First-principles data

crystal & symmetry & system & method & remark & lattice thermal conductivity within one 100 nm grain (a) [W/(m K)] & lattice thermal conductivity within one 100 nm grain (b) [W/(m K)] & lattice thermal conductivity within one 100 nm grain (c) [W/(m K)] \\
\hline
Yb₂O₂S & P-3m1 & at 600 K & r²SCAN & - & 5.8 & 5.8 & 2.4 \\
CrGaPt₂O₈ & Cmmm & at 300 K & r²SCAN & metallic, and in good metals electrons carry most of the heat; the lattice part leaves out scattering by electrons, so may be too high & 13 & 11 & 27 \\